Simulation summary

Compound  Case  Functional  Remark  a_iso(²⁷Al) [MHz]  ²⁷Al dipolar hyperfine coupling b (A_∥ = a_iso + 2b) [MHz]
wurtzite AlN  complex of a hafnium-for-aluminum substitution and a scandium-for-aluminum substitution, charge -1, spin 1, about Cs symmetry, nucleus: Al with 4 N at 1.84 to 1.89 Å, 3.24 Å from the atom with the most spin, mean of 2 alike  DD-PBE0 on HSE06 geometries  the isotropic part lacks core polarization  15.5  0.88
α-Al2O3  cobalt at an interstitial site, charge +1, spin 1, about S6 symmetry, nucleus: Al with 6 O at 1.84 to 1.97 Å, 3.68 Å from the atom with the most spin, mean of 6 alike  HSE  the isotropic part lacks core polarization  2.01  0.49
monoclinic HfO2  complex of an aluminum-for-hafnium substitution and an yttrium-for-hafnium substitution, charge -1, spin 1/2, about C1 symmetry, nucleus: Al with 6 O at 1.85 to 2.16 Å, part of the defect, 1.88 Å from the atom with the most spin  DD-PBE0 on HSE06 geometries  this charge is never the stable one; the isotropic part lacks core polarization  -12.7  0.83